Q: What does PBEsol give for the (001) surface of Cu4TiS4 (I-42m) (10.5 Å film)?
A: The ionization potential (IP) is 5.6 eV.

Task: estimate the LDA result for the (100) surface of AgCuS (silver copper sulfide) (Cmcm) (t_film = 7.8 Å).
Answer: ionization potential (IP) 5.8 eV

Q: What does PBEsol give for a sheet of InGaSe2?
A: The ionization potential (IP) is 5.4 eV.

Q: What does PBE+D3 give for the (100) surface of Zn5SeTe4 (Imm2) (6.4 Å film)?
A: The ionization potential (IP) is 5.2 eV.

Task: estimate the PBE+D3 result for the (001) surface of rock-salt CaSe (Fm-3m) (8.8 Å film).
Answer: ionization potential (IP) 4.9 eV

Q: What does RPBE+D3 give for the (010) surface of In2Al2N3P (Cm) (t_film = 5.3 Å)?
A: The ionization potential (IP) is 5.1 eV.

Q: What does HSE06@PBE give for the (11-20) surface of CdSnMoO6 (P312) (t_film = 10.7 Å)?
A: The ionization potential (IP) is 8.7 eV.

Q: What does HSE06 give for a substitutional Sb impurity (SbP) in a sheet of P (phosphorus) (biaxial strain ε∥ = +0.8%, Sb doping level 12.5%) (remark: doubtful)?
A: The ionization potential (IP) is 5.1 eV.